| Formula | Space group | Case | Functional | Remark | Result |
|---|---|---|---|---|---|
| ordered Ge0.8Si0.2 | I-4m2, No. 119 | neutral germanium vacancy defect (VGe) (site 1 of 5), 50-atom simulation cell | PBEsol | - | calculated HOMO-LUMO energy gap ΔEHL 0.000 eV |
| BaZnAsF | P4/nmm, No. 129 | (100) surface plane, t_film = 4.2 Å | SevenNet-l3i5 (machine-learned potential) | - | E_surf 0.40 J m-2 |
| fcc indium metal | - | (001) surface plane, t_film = 9.6 Å | PBE | - | average DOS within approximately ±0.2 eV of the Fermi level 0.469 states/eV per atom |
| L12 Au3Li | - | (111) surface plane, t_film = 9.2 Å | PBE | - | work function Φ 4.27 eV |
| TaSnSe4 | P2/m, No. 10 | two-dimensional crystal, 1L | PBE+D3(BJ) | - | average nearest-neighbour interatomic distance 2.625 Å; out-of-plane distance between the outermost atoms 3.145 Å; a-axis length 3.646 Å; cell length b 6.747 Å |
| RuCoSi2 | - | (001) film, about 9 Å thick | MS2 | - | average DOS within approximately ±0.2 eV of the Fermi level 0.409 states/eV per atom |
| ZnO | P42/mnm | F substituting for O, under +3% of biaxial strain in the (001) plane, 1 in 16 | PBEsol | - | a-axis length 5.693 Å; unit-cell edge length c 3.171 Å; average distance from the dopant site to its 4 nearest neighbors 2.202 Å; relative variation of the volume per atom 1.135 % |
| W2MoS3Se3 | Cm, No. 8 | two-dimensional crystal, 1L | rev-vdW-DF2 | - | calculated VBM–CBM gap 1.66 eV |
| Li2HCl | R-3m | (11-20) surface, 15.0 Å film | PW91 | - | ionization potential (IP) 5.53 eV |
| WSe2 | - | Nb substituting for W in a sheet, 11.1% Nb | PBE | - | work function Φ 5.28 eV |
| table salt (NaCl) | - | (001)-oriented slab, approx. thickness 14 Å, Li instead of the outermost Na | r2SCAN | - | ionization potential (IP) 7.51 eV |
| BTaO4 | I41/amd | - | SevenNet-0 (machine-learned potential) | - | E_f -2.71 eV/atom |
| ordered Mg0.5CdZn0.5SO | Amm2, No. 38 | nitrogen dopant on a sulfur site (NS) (next to 2 Zn), 1 out of 8 | LDA | doubtful: the moment doesn't fit the electron count, so bands are partly filled on this k-mesh | total spin magnetic moment of the cell 0.718 μ_B; maximum local spin moment 0.308 μ_B |
| marcasite-type chromium diantimonide | - | (010) surface plane, t_film = 10.1 Å | LDA | doubtful: it includes the strain energy of another functional's geometry | E_surf 1.20 J m-2 |
| FeNiB2 | Pmn21 | (100) surface, 9.2 Å film | r2SCAN | doubtful | E_surf 3.21 J m-2 |
| RuIrZnSn | P4mm | - | PET-MAD-S 1.6 (machine-learned potential) | - | volume per atom 15.0 A^3/atom |
| TaMoS2Te2 | P-6m2 | neutral Mo-on-Ta antisite, 24-atom cell | PBE+D3(BJ) | - | average DOS within approximately ±0.4 eV of the Fermi level 0.467 states/eV per atom |
| NbW2 | I4/mmm, No. 139 | (001) surface plane, t_film = 14.5 Å | PBEsol | doubtful: it includes the strain energy of another functional's geometry | E_surf 4.60 J m-2 |
| SnO | Pmn21 | Cl substituting for O, 1 in 16 | PBE+D3(BJ) | doubtful: the moment doesn't fit the electron count, so bands are partly filled on this k-mesh | total spin magnetic moment of the cell 0.556 μ_B; maximum local spin moment 0.030 μ_B |
| LaScAlGaO6 | R3, No. 146 | - | MACE-MPA-0 (machine-learned potential) | - | incompressibility 170 GPa |
| InAl2PAs2 | Imm2, No. 44 | (100) surface plane, t_film = 8.2 Å | PBE | - | electron affinity 4.07 eV |
| TiW | Pm-3m, No. 221 | neutral tungsten on the titanium site (WTi), 32-atom simulation cell | r2SCAN | - | average outward breathing displacement of the defect's nearest neighbours -0.041 Å; maximum host-atom displacement 0.041 Å |
| ordered Mg0.5Zn0.5Cl2 | P2/m, No. 10 | - | PET-MAD-S 1.6+D3(BJ) (machine-learned potential) | - | lowest optical phonon frequency at Γ (imaginary shown as negative) 96.08 cm-1 |
| ilmenite-type ZnTiO3 | R-3 | neutral O vacancy, 40-atom cell, from the pure elements | r2SCAN | - | defect formation enthalpy ΔHf 5.42 eV |